diamond-cubic germanium, Cu on a lattice site (Cu_{Ge}), spin state with total moment 1 μB for defect charge -2 and 0 μB for defect charge -3 / r2SCAN meta-GGA (remark: one charge would lose its carrier to a band; the carrier changes its orbital on the way; such barriers missed their lab check, and real ones can be far lower) / Marcus barrier for conduction-band electron capture by the -2 charge state: 0.04 eV / activation barrier for capture of a hole at charge -3, Marcus model: 1.28 eV
bare W(110), reaction Mo(CO)6 → Mo(CO)5* + CO* at a full inhibitor layer of pyrrole (bound by pyrrole → C4H4N* + ½ H2; 4.7 per nm²), 1.48 nm² cell, gas at 10 Pa / transition-state theory on rev-vdW-DF2//r2SCAN+rVV10 (remark: not checked against measurements; an unconfirmed saddle; the inhibitors move aside, over an unknown barrier; with estimated vibrations) / common logarithm of the net per-site reaction rate in s⁻¹ at 150 °C, competition from other reactions ignored: -16.7 / common logarithm of the net per-site reaction rate in s⁻¹ at 250 °C, competition from other reactions ignored: -14.0 / common logarithm of the net per-site reaction rate in s⁻¹ at 350 °C, competition from other reactions ignored: -12.2
3C-SiC (F-43m), vacancy of Si, 3C polytype, charge -1, spin 3/2, about Td symmetry, nucleus: Si with 4 C at 1.88 to 1.89 Å, 4.65 Å from the atom with the most spin, mean of 12 alike / PBEsol on HSE06 geometries / ∫(ρ↑ − ρ↓) dV over the atom's Voronoi cell: 0.005 electrons
AlCl₃ adsorbed on silicon (100)-(2×1) terminated with one Br per dimer atom, non-dissociative adsorption, θ = 0.85 nm⁻² / HSE06-D3//r2SCAN+rVV10 (remark: not checked against measurements) / energy of adsorption from half an isolated Al₂Cl₆ molecule: 0.08 eV